First-principles data

Ga1 In1 Se1 Te1 (Fmmm, no. 69) by GGA-PBEsol => average volume per atom 26.6 A^3/atom
In3GaSe3S (P3m1) by PBE+D3(BJ) => average volume per atom 27.2 A^3/atom
Co1 Pt1 Si1 (P6$_3$/mmc, no. 194) by GGA-PBEsol => average volume per atom 12.3 A^3/atom
Br2 Cs1 I1 Pb1 (P4/mmm, no. 123) by GGA-PBE => average volume per atom 46.2 A^3/atom